Computed values

| crystal | system | theory | remark | result |
|---|---|---|---|---|
| He + Ir system (two neutral atoms in free space) | lowest electronic state found, relative to the separate atoms | scalar-relativistic ωB97M-V | not checked against measurements; lacks spin-orbit coupling, which matters here | interaction energy at a separation of 1.2 Å 5.488 eV; interaction energy at a separation of 1.3 Å 3.156 eV; interaction energy at a separation of 1.4 Å 1.882 eV; interaction energy at a separation of 1.5 Å 1.233 eV; interaction energy at a separation of 1.6 Å 0.938 eV; interaction energy at a separation of 1.8 Å 0.709 eV |
| Mn + Pb system (two neutral atoms in free space) | lowest electronic state found, relative to the separate atoms | scalar-relativistic Hartree-Fock | not checked against measurements; lacks spin-orbit coupling, which matters here | interaction energy at a separation of 1.6 Å 19.99 eV; interaction energy at a separation of 1.8 Å 9.327 eV; interaction energy at a separation of 2 Å 4.065 eV; interaction energy at a separation of 2.2 Å 1.439 eV; interaction energy at a separation of 2.4 Å 0.155 eV |
| Nb + Os system (two neutral atoms in free space) | lowest electronic state found, relative to the separate atoms | scalar-relativistic r2SCAN | not checked against measurements; lacks spin-orbit coupling, which matters here | interaction energy at a separation of 1.1 Å 132.2 eV; interaction energy at a separation of 1.2 Å 77.59 eV; interaction energy at a separation of 1.3 Å 43.92 eV; interaction energy at a separation of 1.4 Å 23.19 eV; interaction energy at a separation of 1.5 Å 10.55 eV; interaction energy at a separation of 1.6 Å 3.026 eV |
| In + Ba system (two neutral atoms in free space) | lowest electronic state found, relative to the separate atoms | scalar-relativistic Hartree-Fock | not checked against measurements | interaction energy at a separation of 0.8 Å 773.0 eV; interaction energy at a separation of 0.9 Å 490.8 eV; interaction energy at a separation of 1 Å 314.2 eV; interaction energy at a separation of 1.1 Å 205.3 eV; interaction energy at a separation of 1.2 Å 138.2 eV; interaction energy at a separation of 1.3 Å 95.55 eV |
| K + Ir system (two neutral atoms in free space) | lowest electronic state found, relative to the separate atoms | scalar-relativistic ωB97M-V | not checked against measurements | interaction energy at a separation of 0.7 Å 642.2 eV; interaction energy at a separation of 0.8 Å 379.8 eV; interaction energy at a separation of 0.9 Å 228.2 eV |
| Rb + Rh system (two neutral atoms in free space) | lowest electronic state found, relative to the separate atoms | scalar-relativistic r2SCAN | not checked against measurements | interaction energy at a separation of 0.3 Å 10081.5 eV; interaction energy at a separation of 0.35 Å 6804.6 eV; interaction energy at a separation of 0.4 Å 4834.9 eV; interaction energy at a separation of 0.45 Å 3415.3 eV; interaction energy at a separation of 0.5 Å 2443.6 eV; interaction energy at a separation of 0.6 Å 1359.4 eV |
| Zr + Au system (two neutral atoms in free space) | lowest electronic state found, relative to the separate atoms | scalar-relativistic ωB97M-V | not checked against measurements | interaction energy at a separation of 0.8 Å 683.4 eV; interaction energy at a separation of 0.9 Å 412.0 eV; interaction energy at a separation of 1 Å 252.9 eV; interaction energy at a separation of 1.1 Å 158.0 eV; interaction energy at a separation of 1.2 Å 99.96 eV; interaction energy at a separation of 1.3 Å 63.71 eV |
| Sc + Os system (two neutral atoms in free space) | lowest electronic state found, relative to the separate atoms | scalar-relativistic LDA | not checked against measurements; lacks spin-orbit coupling, which matters here | interaction energy at a separation of 1 Å 126.1 eV; interaction energy at a separation of 1.1 Å 73.52 eV; interaction energy at a separation of 1.2 Å 41.28 eV; interaction energy at a separation of 1.3 Å 21.24 eV; interaction energy at a separation of 1.4 Å 8.956 eV; interaction energy at a separation of 1.5 Å 1.671 eV |